Compound & Symmetry & Theory & Hole effective mass along [100] [m₀] & Hole mass along the b-axis [m₀] & out-of-plane hole effective mass (⊥ ab) [m₀] \\
\hline
monoclinic Na2TmYTe4 & #10 & r²SCAN+rVV10 & 0.38 & 0.38 & 2.5 \\